With r²SCAN, we obtain for CuAgV2O6 (Immm) a D(E) averaged from about 0.4 eV below to about 0.4 eV above E_F of 0.354 states/eV per atom.

With optPBE-vdW, we obtain for Fe3Ni2Pd3 (Cmmm) a D(E) averaged from about 0.4 eV below to about 0.4 eV above E_F of 0.852 states/eV per atom, a degree of spin polarisation around E_F of -56.44 % and a largest local spin magnetic moment μ_spin of 2.898 Bohr magnetons.

Calculations on a neutral Pd-on-Pt antisite (next to 8 Fe and 4 Pt) in Fe5Pt4Pd (C2/m) (30-atom cell) with GGA-PBEsol yield a D(E) averaged from about 0.4 eV below to about 0.4 eV above E_F of 0.762 states/eV per atom, a degree of spin polarisation around E_F of -35.37 %, a total spin moment per cell of 48.39 Bohr magnetons and a largest local spin magnetic moment μ_spin of 2.936 Bohr magnetons.

With GGA-PBEsol, we obtain for MnAgZn (P4/nmm) a D(E) averaged from about 0.4 eV below to about 0.4 eV above E_F of 0.595 states/eV per atom.